First-principles data

compound & case & theory & remark & result \\
\hline
GeSe glass & reaction Ge-Ge + HCl → Ge-Cl + H-Ge of one molecule with one Ge-Ge bond, at one 2.5 Å bond picked as typical, with the attacked Ge bonded to 3 Se and 1 Ge, and the leaving Ge to 4 Ge at angles of 82°, 107° and 112° to the bond, with the molecule beside it, before it reacts & r2SCAN+rVV10 & a learned potential made the glass & Bader charge of the attacked Ge 0.75 e; Bader charge of the leaving Ge 0.08 e; Bader charge of the molecule's Cl -0.42 e; Bader charge of the transferred H 0.33 e \\
GeS2 glass & reaction Ge-S + NH3 → Ge-NH2 + H-S of one molecule with one Ge-S bond, before the molecule approaches to attack Ge with 3 S neighbours, at one 2.15 Å bond chosen for a low-lying transition state, the departing S joined to 2 Ge at 105° to the bond & r2SCAN+rVV10 & a learned potential made the glass & Bader charge of the attacked Ge 1.31 e; Bader charge of the leaving S -0.62 e \\